DFT results

body-centered cubic Ta (100) covered by polar orthorhombic ZrO2 (100); r2SCAN+rVV10 (remark: an idealized interface; this method failed its lab check); inverse interface capacitance with both electronic and lattice screening: -0.4 m²/F; interface contribution to EOT (relaxed ions): -0.1 Å
P4/nmm LaOCl(001) on P63/mmc Co(10-10); r2SCAN+rVV10 (remark: an idealized interface; this method failed its lab check); inverse interface capacitance with both electronic and lattice screening: -0.3 m²/F; interface contribution to EOT (relaxed ions): -0.1 Å
face-centered cubic Pd (111) covered by monoclinic Ta2O5 (100); r2SCAN+rVV10 (remark: an idealized interface; this method failed its lab check); inverse interface capacitance with both electronic and lattice screening: -0.7 m²/F; interface contribution to EOT (relaxed ions): -0.2 Å
Pmc21 ScAlN2(110) on Fm-3m Al(110); r2SCAN+rVV10 (remark: carriers leaked into the film; an idealized interface; this method failed its lab check); inverse interface capacitance with both electronic and lattice screening: -0.4 m²/F; interface contribution to EOT (relaxed ions): -0.1 Å
fcc Cu (110) covered by monoclinic La2SiO5 (100); r2SCAN+rVV10 (remark: an idealized interface; this method failed its lab check); inverse interface capacitance with both electronic and lattice screening: 0.4 m²/F; interface contribution to EOT (relaxed ions): 0.2 Å
cubic TaN (100) covered by rhombohedral AlF3 (01-12); r2SCAN+rVV10 (remark: an idealized interface; this method failed its lab check); inverse interface capacitance with both electronic and lattice screening: -2.6 m²/F; interface contribution to EOT (relaxed ions): -0.9 Å
cubic TaC (100) covered by triclinic HfZrO4 (001); r2SCAN+rVV10 (remark: an idealized interface; this method failed its lab check); inverse interface capacitance with both electronic and lattice screening: -0.7 m²/F; interface contribution to EOT (relaxed ions): -0.2 Å
rock-salt NbN (100) covered by cubic BaZrO3 (100); r2SCAN+rVV10 (remark: it rests on a soft mode; an idealized interface; this method failed its lab check); inverse interface capacitance with both electronic and lattice screening: 0.2 m²/F; interface contribution to EOT (relaxed ions): 0.1 Å
face-centered cubic Au (110) covered by zinc-blende BN (110); r2SCAN+rVV10 (remark: an idealized interface; this method failed its lab check); inverse interface capacitance with both electronic and lattice screening: -1.5 m²/F; interface contribution to EOT (relaxed ions): -0.5 Å
Pnma YF3(010) on Fm-3m TiN(100); r2SCAN+rVV10 (remark: an idealized interface; this method failed its lab check); inverse interface capacitance with both electronic and lattice screening: -0.7 m²/F; interface contribution to EOT (relaxed ions): -0.2 Å
I-42d SiO2(001), distorted by relaxation, on Im-3m W(100); r2SCAN+rVV10 (remark: carriers leaked into the film; an idealized interface; this method failed its lab check); inverse interface capacitance with both electronic and lattice screening: -1.8 m²/F; interface contribution to EOT (relaxed ions): -0.6 Å
P42/nmc ZrO2(101) on Fm-3m Al(111); r2SCAN+rVV10 (remark: it rests on a soft mode; an idealized interface; this method failed its lab check); inverse interface capacitance with both electronic and lattice screening: -0.4 m²/F; interface contribution to EOT (relaxed ions): -0.1 Å